Simulation summary

- Al6Zr20N15 (No. 38): PBEsol density 6.43 g/cm³, energy above competing phases 80 meV/atom, states at Fermi level 0.35 per eV per atom
- Ni4Co2O5(O2) (P-3m1): r2SCAN+U density 6.31 g/cm³
- Fe2NiSi3 (No. 19): r2SCAN density 6.49 g/cm³, energy above competing phases 1 meV/atom, cohesive energy 5.02 eV/atom, states at Fermi level 0.27 per eV per atom
- CoGa2S4 (No. 82): r2SCAN+rVV10 density 3.82 g/cm³, energy above competing phases -17 meV/atom, cohesive energy 4.08 eV/atom
- RbCu5Au4Ge4 (No. 140): PBEsol density 10.63 g/cm³, energy above competing phases 68 meV/atom, states at Fermi level 0.25 per eV per atom
- Tl2ZnTe2 (No. 72): r2SCAN+rVV10 density 7.36 g/cm³, energy above competing phases 50 meV/atom, cohesive energy 2.65 eV/atom
- KIr8Ga6Bi2 (P4/mmm): r2SCAN density 13.25 g/cm³, energy above competing phases 21 meV/atom, cohesive energy 5.03 eV/atom, states at Fermi level 0.21 per eV per atom
- CaMgHf2O6 (No. 148): r2SCAN density 6.88 g/cm³, energy above competing phases 57 meV/atom, cohesive energy 6.86 eV/atom
- NaCuSe (No. 129): r2SCAN density 4.90 g/cm³, energy above competing phases 41 meV/atom, cohesive energy 3.22 eV/atom
- Cr2ZrTe4 (No. 11): r2SCAN+rVV10 density 6.54 g/cm³, energy above competing phases 11 meV/atom, cohesive energy 4.03 eV/atom, states at Fermi level 0.42 per eV per atom
- rhombohedral NdAlO3: r2SCAN+U density 6.86 g/cm³, energy above competing phases -74 meV/atom [measured: density 6.89 g/cm³ (perovskite, from unit-cell volume)]
- La2S3 (No. 122): r2SCAN+rVV10 density 4.98 g/cm³, energy above competing phases 18 meV/atom, cohesive energy 6.06 eV/atom [measured: La2S3 (phase not stated): cohesive energy 6.04 eV per atom (heats of formation); La2S3 (γ, I-43d): density 4.93 g/cm³]
- K2Sc6Te9 (No. 164): r2SCAN+rVV10 density 4.84 g/cm³, energy above competing phases 14 meV/atom, cohesive energy 4.37 eV/atom, states at Fermi level 0.25 per eV per atom
- Na2Li9Ti19WB48 (No. 183): r2SCAN density 3.57 g/cm³, energy above competing phases 2 meV/atom, cohesive energy 6.06 eV/atom, states at Fermi level 0.13 per eV per atom
- Y18FeMo5O36 (No. 147): r2SCAN+U density 5.32 g/cm³, energy above competing phases 2 meV/atom
- BS (No. 165): rev-vdW-DF2 density 2.51 g/cm³, energy above competing phases 9 meV/atom